Simulation summary

amorphous SiO2 with 4.1 OH per nm², etch step (*O)SiF3 + HF(g) + NH3(g) → *OH + NH3(g) + SiF4(g) (HF breaking the last Si-O back bond, with NH3 as the proton's relay; once the site has reacted with 2 HF), at a site where one Si atom starts bonded to F at 1.57, F at 1.57, F at 1.57, O at 1.59 Å, 1.45 nm² cell
functional: ωB97M-V//r²SCAN+rVV10 with a CCSD(T) cluster correction
remark: r2SCAN+rVV10 missed its lab check on barriers; a higher saddle may lie on the way; a lower path may exist; a structure isn't fully relaxed; one patch of a glass that a learned potential made; one site of one small amorphous model; the saddle covers only a later part of the step; the saddle may be that of another motion; the surface is metastable, as it has a lower form
TS energy relative to separated reactants: -0.74 eV

GaAl7N8 (Cm), interstitial Pd, an ordered alloy
functional: r²SCAN
remark: the spin is unsure; a lower state may be missing
no. of unpaired electrons for defect charge -2: 0.0
Pd local moment for q = +3 (PAW sphere): 0.36 μ_B
Pd local moment for q = +2 (PAW sphere): 0.90 μ_B
Pd local moment for q = +1 (PAW sphere): 0.49 μ_B
Pd local moment for q = -1 (PAW sphere): 0.01 μ_B

first reaction intermediate formed when the HF$_2$⁻ ion cleaves the Si-Ge bond of Si(OH)F$_2$-GeH$_3$ (a model cluster for SiGe) in aqueous solution, 3 further explicit waters, etchant at 1 mol/L, associative path; at this point: adduct
functional: ωB97M-V/SMD//B3LYP-D4
Si–Ge(leaving group) Wiberg bond index: 0.86
IAO charge on the central Si atom: 1.68 e
intrinsic atomic orbital (IAO) charge of the departing germanium: 0.09 e

a-In–Ga–Zn–O with cation ratio In:Ga:Zn = 1:4:1, H atom (of a hydroxyl; nearest O at 0.966 and 2.35 Å; its O has Zn at 2.01 Å (which has 4 O), In at 2.16 Å (5 O)) at interstitial H (charge -1; as a hydroxyl; nearest metals Zn at 2.7 Å, In at 2.7 Å, In at 3.1 Å, Zn at 3.2 Å and Ga at 3.3 Å)
functional: r²SCAN
remark: such values missed their lab check, which had only other elements; a learned potential made the glass; metals trap two of the electrons, and in HSE06 such forms are almost never as stable as charge +1
nuclear quadrupole coupling constant C_Q of ²H: 0.302 MHz
EFG tensor asymmetry: 0.04

MoCl5 adsorbed on Mo(321) precovered with 7.2 CO per nm², 1.11 nm² cell
functional: r²SCAN+rVV10//rev-vdW-DF2
remark: the same calculation in rev-vdW-DF2 missed its lab check on clean surfaces; the layer rearranges into a higher form than its reference, and a lower one may exist; it may split as it lands; an adsorbed state may be short-lived
change in adsorption energy relative to the clean surface (positive = weaker binding): 3.08 eV

bare monoclinic ZrO2(-111), surface O atom (bonded to 3 Zr, and to Si of the adsorbate; 0.7 Å below the adsorbate-free surface's top heavy atom) beside intact adsorbed SiH2(NEt2)2, coverage 0.75 per nm²
functional: r²SCAN ΔSCF on r²SCAN+rVV10 geometries
remark: its lab check passed, but had no case like this
binding energy E$_b$ of the oxygen 1s level with respect to the vacuum level of the surface without adsorbates (calibrated to one measured line): 535.78 eV
O 1s binding energy shift relative to the substrate peak: 0.63 eV
O 1s core-level shift excluding final-state screening, relative to the same line of the substrate: 0.22 eV
core-hole screening contribution to the O 1s BE shift relative to the substrate signal: 0.41 eV

Ge-Si oxidation in GeH$_3$-SiH$_3$ (cluster model for SiGe) by peroxyethanoic acid with added HF, aqueous, 3 extra explicit H2O, preassociated etchant at 1 mol/L, concerted oxidation
functional: ωB97M-V/SMD//B3LYP-D4
remark: this method missed its lab check; ωB97M-V's barriers for Ge and SiGe are far above those from measured etch rates
maximum Gibbs energy rise from the reactants or any minimum to a later transition state at 25 °C: 120.3 kJ mol⁻¹
log10(k$_{Eyring}$/s⁻¹) per bond at 25 °C with 1 mol/L pre-associated etchant: -8.3

ZnO, Al at the Zn position adjacent to Li at the Zn position, lowest-energy structure taken separately for each charge
functional: r²SCAN
remark: not checked against measurements
relaxation volume in charge state 0: -6.7 Å^3
slope of the defect formation energy versus biaxial strain in the (001) plane (tensile positive) for charge state 0: 64 meV/%
dE_f/dε for uniaxial stress ∥ [100] (ε > 0 in tension, q = 0, min. over orientations): 15 meV/%
highest slope of formation energy vs. tensile strain among defect orientations, uniaxial stress along [100], charge 0: 18 meV/%

bare monoclinic HfO2(-111), reaction SiH3* → SiH2* + H* (further dissociation; following SiH3(NiPr2) → SiH3* + NiPr2*; the grafted Si is bonded to one O of the surface), 1.31 nm² cell
functional: r²SCAN+rVV10
newly formed H–Hf bond distance in the final state: 1.92 Å
newly formed Si–O bond distance in the final state: 1.67 Å

a-In–Ga–Zn–O with cation ratio In:Ga:Zn = 1:2:1, O atom (of a hydroxyl; neighbours Ga at 1.89 Å (which has 4 O), In at 2.23 Å (6 O); H at 0.975 Å; 0.98 Å from the defect) at interstitial H (charge +1; as a hydroxyl; nearest metals Ga at 2.5 Å, In at 2.7 Å, In at 3.0 Å, Zn at 3.0 Å and Ga at 3.1 Å), 1 eV broadening, energies calibrated against the measured ZnO peak
functional: r²SCAN with a full core hole
remark: such values missed their lab check; a learned potential made the glass
oxygen K-edge photoabsorption onset (defined by σ reaching 0.25 Mb): 534.07 eV
O K-edge absorption centroid position in the 528–548 eV window: 539.40 eV
position of the 1st of 3 absorption peaks at the O K edge: 536.8 eV
photon energy of O K-edge absorption peak 2 of 3: 539.2 eV
position of the 3rd of 3 oxygen K-edge X-ray absorption peaks: 545.0 eV

vacant O site near the interface between SiO$_2$ and relaxed Si$_{0.25}$Ge$_{0.75}$(001), 0.1 Å into the Si0.25Ge0.75 from interface 1, total charge 0, reaction: Si-Si + HF → Si-F + H-Si
functional: HSE
remark: one path at one site in one model; an end point may not be fully relaxed; not checked against measurements
E$_{IS}$ − E(site⁰) − E(HF, gas): 0.02 eV
saddle-point energy relative to the neutral site and HF at infinite separation: 1.93 eV
final-state energy, E$_{FS}$, with the bare neutral site and HF in the gas phase as the energy zero: 0.12 eV

(0001)-oriented α-Al$_2$O$_3$ with a hydroxylated surface (15.3 bridging OH sites/nm²), band of the torsion of CH3 bonded to Si (mixed with the skeletal bend at OH bonded to two Al; 3 modes per cell) at the reacting site before the step O-SiMe3* + ZnEt2 → O-ZnEt* + SiMe3Et (earlier: SiMe3(NMe2) binds at O-H and loses NMe2 as HNMe2), computational cell 1.4 nm² in area
functional: GGA-PBEsol
remark: not checked against measurements; less sure, as it couples to atoms that were held; rough, from few k-points
infrared intensity per cell, sum of the two in-plane polarizations: 23 km/mol

4H-SiC (P6$_3$mc, hexagonal), vanadium at the Si position adjacent to H in an interstitial position, lowest-energy structure taken separately for each charge
functional: HSE
remark: not checked against measurements
formation energy relative to the unstrained crystal at -1.5% hydrostatic volume strain, defect charge 0: 171 meV
formation energy relative to the unstrained crystal at +1.5% hydrostatic volume strain, defect charge 0: -171 meV
strain-induced shift in formation energy under -2% in-plane biaxial strain on (001), charge state q = 0: 497 meV
strain-induced shift in formation energy under +2% in-plane biaxial strain on (001), charge state q = 0: -503 meV
formation enthalpy change of the defect in charge state 0 with uniaxial loading along [100] to -1% strain, preferred orientation: 93 meV
formation enthalpy change of the defect in charge state 0 with uniaxial loading along [100] to +1% strain, preferred orientation: -110 meV

a-In–Ga–Zn–O with cation ratio In:Ga:Zn = 5:1:6, Zn atom (bonded to 4 O at 1.91 to 2.13 Å), pristine structure from quench run 7
functional: HSE06 on r²SCAN geometries
remark: such values missed their lab check; a learned potential made the glass
⁶⁷Zn quadrupolar coupling constant C_Q: 19.7 MHz

hydroxylated anatase TiO2(001), with 4.7 terminal OH per nm², O atom (in HO2; bonded to O, and to Ti of the surface; accepting an H bond from O) of the adsorbed product of the step OH* + H2O2 → OOH* + H2O, coverage 0.78 per nm²
functional: r²SCAN+rVV10
remark: the real surface's full reconstruction is left out; the product may have lower forms
d(O–O): 1.45 Å
O(adsorbate)-Ti(surface) bond distance: 1.88 Å
H···acceptor distance of the hydrogen bond accepted from O: 2.24 Å
height along the surface normal, measured from the adsorbate-free slab's topmost heavy atom: 0.1 Å

diamond (C), substitutional Zn atom, charge +1, spin 3/2, about Td symmetry, nucleus: C with 4 C at 1.50 to 1.55 Å, 1.5 Å from the atom with the most spin, mean of 12 alike
functional: r²SCAN on HSE06 geometries
spin density integrated over the atom's Voronoi cell: 0.015 electrons

an O vacancy with added H near the interface of orthorhombic Hf0.5Zr0.5O2(100) on amorphous SiO2, 5.7 Å into the amorphous SiO2 from interface 1
functional: HSE
remark: one site in one model; includes a wider rearrangement of the stack; the passivant doesn't stay bonded at the defect; its depth differs with its charge; not checked against measurements
E$_{bind}$ of H (isolated-atom reference, positive = stable against loss of the atom), same charge +2 with and without the atom: 0.67 eV

GaN(0001) with θ(Cl) = 3/4 ML, 1 ML being one per top Ga, one impact of a neutral 15 eV Ar atom, normal impact, aimed 0.1 Å from the top Ga atom, perpendicular distances of the path 1.78 Å to Cl 1.8 Å above the top and 1.85 Å to Cl 1.8 Å above the top, slab temperature 0 K, depth zero at the host's highest atom, positive into the slab, negative above
functional: r²SCAN molecular dynamics
remark: one trajectory, not a mean
distance from the projectile to the nearest atom at 1.3 fs: 3.70 Å
distance from the projectile to the nearest atom at 8.9 fs: 3.15 Å
distance from the projectile to the nearest atom at 16.6 fs: 2.64 Å
distance from the projectile to the nearest atom at 24.8 fs: 2.26 Å
distance from the projectile to the nearest atom at 30.4 fs: 2.15 Å
distance from the projectile to the nearest atom at 34.6 fs: 2.17 Å

pristine Cu(111), surface Cu atom (bonded to 9 Cu, and to 2 C of the adsorbate; 0.1 Å above the adsorbate-free surface's top heavy atom; one of 2 alike) beside intact adsorbed 3-hexyne, surface coverage 0.67 nm⁻²
functional: r²SCAN+rVV10
shortest Cu-Cu bond distance: 2.46 Å
length of the longest copper–copper bond: 2.78 Å
d$_{min}$(Cu_surf–C_ads): 2.09 Å
length of the longest copper–carbon bond to the adsorbed species: 2.12 Å

a-In–Ga–Zn–O with cation ratio In:Ga:Zn = 2:1:2, O atom (bonded to 3 In and 1 Ga; to 2 In and 1 Ga without the defect; 3.21 Å from the defect) at an O vacancy (charge 0; the missing O was bonded to 2 In, 1 Ga and 1 Zn; nearest metals Zn at 1.5 Å, Ga at 1.6 Å, In at 2.7 Å, In at 2.7 Å and Zn at 3.2 Å)
functional: HSE06 on r²SCAN geometries
remark: such values missed their lab check; a learned potential made the glass
electric quadrupole coupling constant C_Q of the O-17 nucleus: 3.32 MHz

otherwise adsorbate-free AlN(10$\bar{1}$0) surface, reaction Ga(CH3)2* + H* → GaCH3* + CH4(g) (elimination from an adsorbed fragment; the group's CH3 leaves with the other site's H) at two bonded surface atoms (Al-H and N-Ga(CH3)2), slab model with a 1.23 nm² lateral cell
functional: r²SCAN+rVV10
remark: not checked against measurements; the forward barrier counts from a state in which a bond has already changed; the surface rearranged as it relaxed
reaction barrier starting from an intermediate, E$_{act}$: 1.61 eV
reverse barrier height with respect to the products in their adsorbed state: 0.88 eV

RhCl_ad on the RhAl(110) facet terminated by both Al and Rh and already bearing Cl adatoms at an areal density of 4.0 nm⁻², slab area 1.01 × 10⁻¹⁴ cm² per cell
functional: rev-vdW-DF2
remark: this method missed its lab check on clean surfaces
formation energy referenced to solid Rh and gas-phase HCl and H$_2$: 0.01 eV
change in adsorption energy relative to the clean surface (positive = weaker binding): 0.16 eV

hexagonal La$_2$O$_3$, Fe at the La position, spin-polarized, total moment 6 μB at charge state +1 and 5 μB at charge state 0
functional: r²SCAN
remark: the spin is unsure; such values missed their lab check
effective mode energy in charge state +1, one-dimensional +1/0 configuration coordinate: 17 meV
ΔE$_{rel}$ at q = 0, initial geometry q = +1: 0.87 eV
S (q = 0, from the q = +1 geometry): 29
effective mode energy in charge state 0, one-dimensional +1/0 configuration coordinate: 23 meV
emission bandwidth at 0 K for electron capture by a center of charge +1: 0.45 eV

Ag (Fm$\bar{3}$m, cubic), In_Ag–Mn_Ag defect pair, cell with 108 lattice sites, actual separation 4.11 Å, nominal site separation 4.11 Å, 4 mutual host neighbours
functional: r²SCAN
atomic magnetic moment of indium: 0.00 μ_B
atomic magnetic moment of manganese: 4.31 μ_B

2H-MoS2 (P63/mmc) with Re on 4.17% of the Mo sites (7.7×10²⁰ cm⁻³), bulk layered crystal, periodic array of neutral dopants, at the undoped r2SCAN+rVV10 lattice, no spin-orbit coupling
functional: LAK on r²SCAN+rVV10 geometries
remark: not checked against measurements
Ω$_{cell}$ × rms electron–dopant matrix element M$_{kk}$′ for k and k′ 1.32 Å⁻¹ apart at 0.00 eV from the band edge: 91 eV Å³

gaseous Ir(OH)4F2
functional: PBE0-D3(BJ)//ωB97X-D3(BJ)
remark: strong spin-orbit coupling is left out
doublet energy relative to the quartet state: 16.4 kJ mol⁻¹

AlAs (F$\bar{4}$3m, cubic), Al-site Be in the core of the 90° Al-core Shockley partial, Burgers vector 1/6⟨112⟩, line along ⟨110⟩, glide plane (111), core structure: glide set, with the double-period reconstruction, one defect per 16.1 Å of line
functional: r²SCAN
d$_{NN}$(Be), bulk, q = -1: 2.31 Å
Löwdin atomic charge on Be in the bulk (q = -1): 1.38 e

the aqueous cleavage of the Si-O bond of Si(OH)F2-OSiH3 (a cluster model of SiO2) by HF, 2 further explicit waters, etchant at 1 mol/L, associative path
functional: LC-ωPBE-D3(BJ)/SMD//B3LYP-D4
remark: this method missed its lab check
Gibbs free energy of the reactant complex relative to the separated reactants at 25 °C: 21.4 kJ mol⁻¹
free energy of TS1 (Si–F formation with H transfer) relative to the isolated reactants at 25 °C: 39.8 kJ mol⁻¹
Gibbs free energy of the first intermediate (adduct) relative to the separated reactants at 25 °C: 21.2 kJ mol⁻¹
Gibbs free energy of the second intermediate (adduct) relative to the separated reactants at 25 °C: 30.8 kJ mol⁻¹
TS3 free energy vs. free reactants (Si-O bond rupture, 25 °C): 41.3 kJ mol⁻¹
Gibbs energy ΔG of the post-reactive complex relative to the reactants at infinite separation (25 °C): 33.3 kJ mol⁻¹

amorphous In-Ga oxide (In:Ga = 1:1), O atom (bonded to 2 In and 1 Ga; 3.89 Å from the defect) at two interstitial H from a split H2 (charge 0; as one H on metal and a hydroxyl; the metals nearest to either H are In at 1.8 Å, Ga at 2.3 Å, In at 2.7 Å, In at 2.7 Å and In at 2.8 Å)
functional: HSE06 on r²SCAN geometries
remark: such values missed their lab check; a learned potential made the glass
electric quadrupole coupling constant C_Q of the O-17 nucleus: 4.70 MHz

polar o-phase (Pca21) Hf$_{0.5}$Zr$_{0.5}$O$_2$ (100) film with 6 layers of metal ions and vacuum on both sides, P$_s$ along c, interleaved Hf and Zr atomic layers, double-sided H$_2$O adsorption, 2 per side per 26 Å² cell
functional: r²SCAN+rVV10
remark: not checked against measurements; sensitive to the arrangement of H; the k-mesh can miss a band edge
bulk-referenced electron affinity (negative polarization face): 1.95 eV

gaseous CuCl(CO), name: carbonylchlorocopper
functional: binary-encounter-Bethe (BEB) theory on G0W0 levels//ωB97X-D3(BJ)
remark: not checked against measurements
maximum total electron-impact ionization cross section: 9.46 Å²
position of the maximum in the electron ionisation cross-section: 98 eV

dissociation step CO(a) → C(a) + O(a) on Ru(0001) with a pre-existing adlayer of 11.8 F atoms per nm², slab area 1.02 × 10⁻¹⁴ cm² per cell
functional: optB88-vdW//rev-vdW-DF2
remark: the same calculation in rev-vdW-DF2 missed its lab check on clean surfaces' barriers; the barrier may be far too high, as the path may not begin at the reactant's lowest pose
barrier height from the adsorbed reactant to the transition state: 3.78 eV
E$_a$,rev (from separately adsorbed products): 1.89 eV
apparent activation barrier, referenced to the gas-phase reactant: 2.36 eV
transition-state destabilization relative to the clean surface, both energies referenced to the gas (positive = less stable): 2.22 eV